Simulation summary

monoclinic Sn$_4$Si$_3$Ge (space group Cm) / r2SCAN / calculated bandgap energy 0.18 eV
Cs2O (space group Fm-3m), on the lattice of Rb2O / TASK / calculated bandgap energy 3.34 eV [expt.: Cs2O (R-3m): band gap = 2.0 eV (n-type)]
tetragonal SrCaSb (space group I4/mmm), at 4 GPa / r2SCANh (remark: doubtful) / calculated bandgap energy 0.49 eV
tetragonal LuMgNO (space group P4/mmm), +3% biaxial strain in the (110) plane / rev-vdW-DF2 / calculated bandgap energy 0.90 eV
SrO2 (space group Immm) / HSE06 / calculated bandgap energy 4.29 eV
monoclinic In$_5$P$_2$As$_2$Sb (space group Cm), +1.6% uniaxial strain along [100], other dimensions held / r2SCAN+D3(BJ)-ATM (remark: doubtful: the gap is so narrow that the bands may be crossed or inverted) / calculated bandgap energy 0.09 eV
Li2CdSnTe4 (space group I-4) / HSE06 / calculated bandgap energy 1.88 eV
tetragonal GeSi$_3$ (space group P-4m2), +0.75% biaxial strain in the (001) plane / HSE06 / calculated bandgap energy 0.96 eV